| crystal | symmetry | system | method | remark | result |
|---|---|---|---|---|---|
| non-polar Pbcn phase of HfO2 with 12.5% of the cations replaced by Ti | - | coherent with the (001) plane of the polar phase at 0% biaxial strain, in its own most stable orientation, one SQS supercell (Hf28Ti4O64) | r2SCAN+rVV10 | - | volume per cation site 36.16 Å³; mean in-plane stress (positive if tensile) 5.9 GPa |
| bare Si0.5Ge0.5(100), with buckled dimers (p(2×2)) | - | F atom (bonded to Si of the surface; F-surface Si 1.61 Å) of reacted XeF2 (split into Xe (with no bond to the surface) and 2 × F (on Si)), coverage 0.82 per nm² | PBEsol ΔSCF on r2SCAN+rVV10 geometries | its lab check passed, but had no case like this; one random arrangement of the alloy; other products may be lower | core-level F 1s binding energy (from the vacuum level of the adsorbate-free surface, calibrated to one measured line) 690.30 eV |
| Ta at the symmetric Σ9 (114)[1-10] tilt GB in W (bcc) | - | dopant on W site, 4.69 dopant atoms/nm² | LAK + Landauer transport | the same calculation in r2SCAN missed its lab check on pure metals' clean boundaries; may not be converged | specific resistance added to the clean boundary's -0.1 fΩ m²; specific resistance 1.44 fΩ m²; mean electron reflection probability 52.4 %; Landauer conductance per area 0.3634 ×10¹⁵ S/m² |
| the aqueous oxidation of the Si-H bond of Si(SiH3)2F-H (a cluster model of silicon) by H2O2 with F⁻ | - | 3 further explicit waters, etchant at 1 mol/L, its parts already together, multistep oxidation | LC-ωPBE-D3(BJ)/SMD//B3LYP-D4 | this method missed its lab check; no saddle was found, so a constrained structure stands in for it | Gibbs energy of the first transition state relative to the separated reactants (Si-O forms and H transfer, 25 °C) 30.1 kJ/mol |
| aqueous [Zr(C6H6NO6)(OH)(H2O)3] complex | - | dodecahedral, singlet, ligand bound by 1 amine N and 3 carboxyl O; ligand, in any protonation state: nitrilotriacetate | B3LYP-D4/C-PCM with no outer waters | - | shortest bond length from Zr to the ligand's carboxyl O 2.146 Å; longest bond length from Zr to the ligand's carboxyl O 2.179 Å; bond length from Zr to the ligand's amine N 2.474 Å; bond length from Zr to hydroxide 2.011 Å; shortest bond length from Zr to water 2.289 Å; longest bond length from Zr to water 2.379 Å |
| Ni2Al3 | P-3m1 | vacancy-mediated migration of osmium, substitutional on the Al site, paired with V_Al | r²SCAN | not checked against measurements; activation energies built on it missed their lab check | migration barrier (within the (001) plane) 1.48 eV; upper bound on the migration barrier (in all three dimensions) 1.57 eV; top of the highest hop in which the guest moves (above the lowest guest-vacancy pair) 1.48 eV |
| (001)-oriented tetragonal P4mm BaTiO3 sandwiched between SrO-terminated SrRuO3(001) (bottom) and Ir(001) (top), with the electrodes shorted | - | slab of 17 cation planes, TiO2-terminated, cubic perovskite SrRuO3 and fcc Ir strained to fit the film, sharp single-domain model, P directed toward the bottom interface, planes indexed from the top | r2SCAN+rVV10 | not checked against measurements | out-of-plane polar cation-anion offset in cation plane 13 0.13 Å; out-of-plane polar cation-anion offset in cation plane 14 0.11 Å; out-of-plane polar cation-anion offset in cation plane 15 0.13 Å; out-of-plane polar cation-anion offset in cation plane 16 0.12 Å; out-of-plane polar cation-anion offset in cation plane 17 0.09 Å |
| AlN | - | defect pair of calcium incorporated on the aluminum sublattice and gallium incorporated on the aluminum sublattice, charge 0, spin 1/2, about C1 symmetry, nucleus: Al with 4 N at 1.86 to 1.90 Å, 1.9 Å from the atom with the most spin | r2SCAN on HSE06 geometries | - | quadrupole coupling eQVzz/h of ²⁷Al 5.56 MHz; net spin on the atom (in its Voronoi cell) -0.005 electrons |
| monoclinic HfO2 | P21/c | defect pair of scandium incorporated on the hafnium sublattice and tin incorporated on the hafnium sublattice, charge 0, spin 1/2, about C1 symmetry, nucleus: Hf with 7 O at 2.04 to 2.23 Å, 2.23 Å from the atom with the most spin | PBEsol on HSE06 geometries | the isotropic part lacks core polarization | isotropic ¹⁷⁷Hf hyperfine coupling a -10.9 MHz; axial ¹⁷⁷Hf hyperfine coupling b (A∥ = a + 2b) -0.36 MHz |
| dissociation of surface-bound SiH3N(C(CH3)(NCH3))(CH3) into surface-bound SiH2N(C(CH3)(NCH3))(CH3) and H on Sc/Si-terminated ScSi(010) (axes c < a < b) | - | - | r2SCAN+rVV10//rev-vdW-DF2 | not checked against measurements | reaction energy (each species adsorbed separately) -0.12 eV |
| Cl occupying the oxygen site in amorphous 2:1:1 In-Ga-Zn oxide | - | site: O, original bond lengths: O–Zn 1.99 and 2.02 Å, O–In 2.15 and 2.17 Å | HSE06 | a learned potential made the glass; not checked against measurements; one site in one model | Fermi level, counted upwards from the conduction band minimum, at which the ion takes two electrons and parts into a neutral O vacancy and a distant ion (charge +1) 0.20 eV |
| tetragonal SrTiO3 | - | mercury incorporated on the titanium sublattice, total magnetic moment 0 μB for q = +2 and 1 μB for q = +1 | HSE06 | one charge is never the lowest (negative U); depends on the cell's size; may include a distortion of the host itself; such barriers missed their lab check, and real ones can be far lower | classical capture barrier from the configuration-coordinate curves (electron capture at charge +2) 0.17 eV; Marcus capture barrier (electron capture at charge +2) 0.23 eV; classical capture barrier from the configuration-coordinate curves (hole capture at charge +1) 0.00 eV; Marcus capture barrier (hole capture at charge +1) 0.00 eV |